[AM05] Fe2RhAu in I4/mmm, (100) surface plane, slab thickness = 7.6 Å: density of electronic states g(E) within roughly 0.2 eV on either side of the Fermi level = 1.039 states/eV per atom, near-EF spin polarization = -56.19 %, largest atomic spin magnetic moment = 3.091 μB
[mBEEF] W5As4, (110) surface slab, thickness: approx. 14 Å: density of electronic states g(E) within roughly 0.2 eV on either side of the Fermi level = 0.556 states/eV per atom
[DFT (r2SCAN)] Nb2Fe in I4/mcm, (100) surface plane, slab thickness = 6.0 Å: density of electronic states g(E) within roughly 0.2 eV on either side of the Fermi level = 0.753 states/eV per atom, near-EF spin polarization = -15.40 %, largest atomic spin magnetic moment = 2.690 μB
[DFT (PBEsol)] MgY2 in P4/mmm, (110) surface, 5.2 Å film: density of electronic states g(E) within roughly 0.2 eV on either side of the Fermi level = 1.648 states/eV per atom
[DFT (PBEsol)] RuCo3Cu in R3m, (11-20) surface plane, slab thickness = 6.3 Å: density of electronic states g(E) within roughly 0.2 eV on either side of the Fermi level = 1.092 states/eV per atom, near-EF spin polarization = -35.90 %, largest atomic spin magnetic moment = 1.861 μB
[r2SCAN+SOC] Ir3ZnGa2 in P4/mmm: density of electronic states g(E) within roughly 0.2 eV on either side of the Fermi level = 0.176 states/eV per atom
[SOGGA] YAlSi in I41md: density of electronic states g(E) within roughly 0.2 eV on either side of the Fermi level = 0.129 states/eV per atom
[DFT (PBEsol)] LaCu2P2 in P4/nmm, (100) surface plane, slab thickness = 4.2 Å: density of electronic states g(E) within roughly 0.2 eV on either side of the Fermi level = 0.449 states/eV per atom
[DFT (r2SCAN)] ZrAg4, (001) surface slab, thickness ≈ 14 Å, indexed as {110} in the underlying cubic cell, Cu substituted for the outermost Ag: density of electronic states g(E) within roughly 0.2 eV on either side of the Fermi level = 0.456 states/eV per atom
[DFT (r2SCAN)] Ta2WCu in P4/mmm, (110) surface plane, slab thickness = 4.6 Å: density of electronic states g(E) within roughly 0.2 eV on either side of the Fermi level = 0.868 states/eV per atom
[r2SCAN+SOC] Y4AsTe3 in I4/mmm, (100) surface, 12.0 Å film: density of electronic states g(E) within roughly 0.2 eV on either side of the Fermi level = 0.510 states/eV per atom
[DFT (r2SCAN)] FeCo2 in P-3m1: density of electronic states g(E) within roughly 0.2 eV on either side of the Fermi level = 0.805 states/eV per atom, near-EF spin polarization = -66.18 %, largest atomic spin magnetic moment = 3.021 μB
[hybrid DFT (HSE06)] Zr2GaC in R3m, (11-20) surface, 8.2 Å film: density of electronic states g(E) within roughly 0.2 eV on either side of the Fermi level = 0.470 states/eV per atom
[DFT-LDA] Y2PtTe in R3m: density of electronic states g(E) within roughly 0.2 eV on either side of the Fermi level = 0.333 states/eV per atom, average Fermi velocity = 3.259 10⁵ m/s
[N12] NiFe2Se4 in C2/m, (001) surface, 15.6 Å film: density of electronic states g(E) within roughly 0.2 eV on either side of the Fermi level = 0.848 states/eV per atom, near-EF spin polarization = -5.39 %, largest atomic spin magnetic moment = 1.845 μB
[HSE12s] Sc5Se4S in Immm, (010) surface plane, slab thickness = 10.7 Å: density of electronic states g(E) within roughly 0.2 eV on either side of the Fermi level = 0.560 states/eV per atom